Calculated properties

Formula & Space group & Case & Method & Remark & Result \\
\hline
GdIr$_{3}$B$_{2}$ & P6/mmm, No. 191 & - & Meep, on r2SCAN & - & wire-grid extinction ratio at 193 nm 27.9 dB; wire-grid transmittance at 193 nm 28 % \\
ordered AcTe$_{0.5}$Se$_{0.5}$ & R$\bar{3}$m, No. 166 & gap: HSE06, wavelength: 193, period: 100, width: 30, height: 150 & an index that was given by hand & with an index that was given by hand & wire-grid extinction ratio at 193 nm 23.8 dB; wire-grid transmittance at 193 nm 28 %; film's refractive index n at 193 nm 1.82; film's extinction coefficient k at 193 nm 1.65 \\
La3Te2S & P-3m1 & - & Meep, on r2SCAN+rVV10 & - & wire-grid extinction ratio at 193 nm 25.8 dB; wire-grid transmittance at 193 nm 28 % \\
Ni$_{2}$GaAl$_{2}$ & P$\bar{3}$m1, No. 164 & gap: HSE06, wavelength: 193, period: 100, width: 30, height: 150 & Meep, on PBEsol & - & wire-grid extinction ratio at 193 nm 17.2 dB; wire-grid transmittance at 193 nm 31 % \\
BaNi3V2O8(OH)2 & R-3m & - & Meep, on r2SCAN+U with the gap of HSE06 & - & wire-grid extinction ratio at 193 nm 26.5 dB; wire-grid transmittance at 193 nm 31 % \\
Hf$_{3}$CBi & Pm$\bar{3}$m, No. 221 & - & Meep, on r2SCAN+rVV10 & - & wire-grid extinction ratio at 193 nm 17.5 dB; wire-grid transmittance at 193 nm 32 % \\
Ni6H & P-3m1 & - & Meep, on r2SCAN & - & wire-grid extinction ratio at 193 nm 12.9 dB; wire-grid transmittance at 193 nm 25 % \\
V$_{2}$CAs & P6$_{3}$/mmc, No. 194 & - & Meep, on r2SCAN & - & wire-grid extinction ratio at 193 nm 22.2 dB; wire-grid transmittance at 193 nm 31 % \\
C49 TiSi2 & Cmcm & gap: HSE06, wavelength: 193, period: 100, width: 30, height: 150 & Meep, on r2SCAN & - & wire-grid extinction ratio at 193 nm 23.1 dB; wire-grid transmittance at 193 nm 41 % \\
Bi-II & - & - & Meep, on r2SCAN & - & wire-grid extinction ratio at 193 nm 9.0 dB; wire-grid transmittance at 193 nm 24 % \\
Ca3Ti2O7 & Cmcm & gap: G0W0, wavelength: 193, period: 100, width: 30, height: 150 & Meep, on r2SCAN with the gap of G0W0 from r2SCAN & - & wire-grid extinction ratio at 193 nm 37.2 dB; wire-grid transmittance at 193 nm 24 % \\
CoAl3O6 & R3 & - & Meep, on r2SCAN with the gap of HSE06 & - & wire-grid extinction ratio at 193 nm 15.7 dB; wire-grid transmittance at 193 nm 22 % \\
La3GaSe6 & Cmc21 & - & Meep, on r2SCAN with the gap of HSE06 & - & wire-grid extinction ratio at 193 nm 27.2 dB; wire-grid transmittance at 193 nm 29 % \\
Co & Fm-3m & gap: HSE06, wavelength: 193, period: 100, width: 30, height: 150 & an index that was given by hand & with an index that was given by hand & wire-grid extinction ratio at 193 nm 18.0 dB; wire-grid transmittance at 193 nm 27 %; film's refractive index n at 193 nm 1.57; film's extinction coefficient k at 193 nm 1.30 \\
CuNiMnO$_{4}$ & Imma, No. 74 & - & Meep, on r2SCAN+U with the gap of HSE06 & - & wire-grid extinction ratio at 193 nm 30.1 dB; wire-grid transmittance at 193 nm 28 % \\
Sb$_{8}$Te$_{3}$ & R$\bar{3}$m, No. 166 & - & Meep, on r2SCAN+rVV10 & - & wire-grid extinction ratio at 193 nm 9.0 dB; wire-grid transmittance at 193 nm 22 % \\